DFT results

Hg2ZnSe2Te [Immm] / LDA / density of states within about 0.2 eV of the Fermi level: 0.408 states/eV per atom
Te₂V, 2D form / PBEsol (remark: doubtful) / density of states within about 0.2 eV of the Fermi level: 0.609 states/eV per atom / spin polarisation near the Fermi level: 16.35 %
CoGeNiSi [Pmc2₁, No. 26], -4.5% uniaxial strain along [100] / rev-vdW-DF2 / density of states within about 0.2 eV of the Fermi level: 0.371 states/eV per atom
AlSbZr₆ [C2/m, No. 12] / PBE / density of states within about 0.2 eV of the Fermi level: 1.088 states/eV per atom
HgPPt₅ [P4/mmm, No. 123] / LDA / density of states within about 0.2 eV of the Fermi level: 0.459 states/eV per atom
PPbSr [P-6m2, No. 187], at 6 GPa / PBE / density of states within about 0.2 eV of the Fermi level: 0.382 states/eV per atom / mean Fermi velocity: 6.250 10⁵ m/s
MoSe₂Te₂Ti [P3m1, No. 156], on the lattice of WMoSe2Te2 / r²SCAN+D3(BJ) / density of states within about 0.2 eV of the Fermi level: 0.280 states/eV per atom
BiO₆Pb₂Sb [P4/mmm, No. 123], at 4 GPa / PBE / density of states within about 0.2 eV of the Fermi level: 0.109 states/eV per atom
VTaO4 [I-4m2], -1% biaxial strain in the (110) plane / PBE / density of states within about 0.2 eV of the Fermi level: 0.408 states/eV per atom / spin polarisation near the Fermi level: 90.40 % / largest spin moment on one atom: 2.032 μB
MoN₄Zr₃ [Cmmm, No. 65] / r2SCAN / density of states within about 0.2 eV of the Fermi level: 0.265 states/eV per atom
Ni₂O₃Pb [Cmmm, No. 65] / PBEsol / density of states within about 0.2 eV of the Fermi level: 0.651 states/eV per atom / spin polarisation near the Fermi level: -29.82 % / largest spin moment on one atom: 0.224 μB
VO2 [I41/amd], at 3 GPa / r2SCAN / density of states within about 0.2 eV of the Fermi level: 0.555 states/eV per atom / spin polarisation near the Fermi level: 100 % / largest spin moment on one atom: 1.114 μB